Computed values

orthorhombic FePO4 [Pna21] was studied in hybrid DFT (HSE06), where its calculated minimum direct band gap equals 4.38 eV.
Within hybrid DFT (HSE06), monoclinic Pu2K2O7 [C2/c] is found to have a calculated minimum direct band gap of 2.08 eV.
trigonal Na2GePoO6 [P-31c] was studied in hybrid DFT (HSE06), where its calculated minimum direct band gap equals 2.96 eV, its calculated band gap with SOC equals 2.95 eV and its calculated spin-orbit-corrected direct band-gap energy equals 2.99 eV.
Within hybrid DFT (HSE06), tetragonal HgRaBr4 [I41/amd] is found to have a calculated minimum direct band gap of 3.48 eV, a calculated band gap with SOC of 3.28 eV and a calculated spin-orbit-corrected direct band-gap energy of 3.28 eV.
Within hybrid DFT (HSE06), rhombohedral AgAsO3 [R-3] is found to have a calculated minimum direct band gap of 2.21 eV and a calculated band gap with SOC of 2.18 eV.
monoclinic Zn2Ba2As3 [C2/m] was studied in hybrid DFT (HSE06), where its calculated minimum direct band gap equals 0.62 eV, its calculated band gap with SOC equals 0.55 eV and its calculated spin-orbit-corrected direct band-gap energy equals 0.61 eV.
monoclinic SnMn2F8 [C2/m] was studied in hybrid DFT (HSE06), where its calculated minimum direct band gap equals 4.01 eV and its calculated band gap with SOC equals 3.99 eV.
CaScAlSiO6 [C2] was studied in hybrid DFT (HSE06), where its calculated minimum direct band gap equals 6.75 eV and its calculated band gap with SOC equals 6.70 eV.
Within GW (G0W0@r2SCAN), tetragonal Al4C2SeS [I-4] is found to have a calculated minimum direct band gap of 2.72 eV, a QP renormalization factor Z_VBM of 0.78, a quasiparticle weight at the conduction band minimum of 0.82, a calculated band gap with SOC of 2.69 eV and a calculated spin-orbit-corrected direct band-gap energy of 2.69 eV.
Within hybrid DFT (HSE06), tetragonal ordered Mg0.5Hg0.5Te [I-42d] is found to have a calculated minimum direct band gap of 1.63 eV, a calculated band gap with SOC of 1.35 eV and a calculated spin-orbit-corrected direct band-gap energy of 1.35 eV.
Within hybrid DFT (HSE06), monoclinic Eu5O10Se2Cl3 [C2/m] is found to have a calculated minimum direct band gap of 2.23 eV.
AlPO4-31 [R-3] was studied in hybrid DFT (HSE06), where its calculated minimum direct band gap equals 7.61 eV and its calculated band gap with SOC equals 7.57 eV. As measured, AlPO4 (phase not stated) has an optical gap of 8.1 eV.
Within hybrid DFT (HSE06), monoclinic K2CN4O5 [P21/c] is found to have a calculated minimum direct band gap of 4.37 eV and a calculated band gap with SOC of 4.33 eV.
orthorhombic AlNaCs2P2 [Ibam] was studied in hybrid DFT (HSE06), where its calculated minimum direct band gap equals 2.51 eV and its calculated band gap with SOC equals 2.26 eV.
Within hybrid DFT (HSE06), trigonal PdTl2F6 [P-3m1] is found to have a calculated minimum direct band gap of 3.13 eV, a calculated band gap with SOC of 3.06 eV and a calculated spin-orbit-corrected direct band-gap energy of 3.13 eV.
Within hybrid DFT (HSE06), Tl2SbCl5 [C2] is found to have a calculated minimum direct band gap of 3.07 eV, a calculated band gap with SOC of 2.95 eV and a calculated spin-orbit-corrected direct band-gap energy of 3.01 eV.